Calculated properties

Within GW (G0W0 from HSE06), AuAsO3 [C2/m] is found to have a calculated minimum vertical gap between the valence and conduction bands of 1.26 eV.

Within r2SCAN+SOC, LaFeGe [P4/nmm] is found to have an orbital moment μL of Fe for spins parallel to the c axis of 0.073 μ_B.

Mobile holes (h⁺) in YCuSeS [P3m1] was studied in HSE06+SOC, where its peak τ-scaled power factor σS²/τ at 300 K equals 8.0 ×10¹⁰ W/(m K² s), its peak τ-scaled power factor σS²/τ at 600 K equals 28 ×10¹⁰ W/(m K² s) and its peak τ-scaled power factor σS²/τ at 900 K equals 54 ×10¹⁰ W/(m K² s).

the tetragonal InGaAs2 (001) [zincblende (100)]/tetragonal ZnSnP2 (100) interface, fit 2 was studied in r2SCAN+rVV10 with dielectric-dependent hybrid r2SCAN band edges (remark: not checked against measurements), where its VBO (film relative to the substrate) equals 0.34 eV and its CBO (film relative to the substrate) equals -0.85 eV.